{"compound": "BeRbAs", "space_group": "#194", "method": "r²SCAN+rVV10", "density [g/cc]": 3.89, "energy of cohesion [eV/atom]": 3.09}
{"compound": "BiBaNa2H", "space_group": "#123", "method": "r2SCAN", "density [g/cc]": 4.71, "decomposition energy (negative if stable) [meV atom⁻¹]": 68, "energy of cohesion [eV/atom]": 2.39}
{"compound": "BaB2C5", "space_group": "#6", "method": "r2SCAN", "density [g/cc]": 3.39, "decomposition energy (negative if stable) [meV atom⁻¹]": 16, "energy of cohesion [eV/atom]": 6.82, "D(E_F) [per eV per atom]": 0.02}
{"compound": "KICl2", "space_group": "R-3m", "method": "r2SCAN", "density [g/cc]": 3.02, "decomposition energy (negative if stable) [meV atom⁻¹]": 60, "energy of cohesion [eV/atom]": 2.38}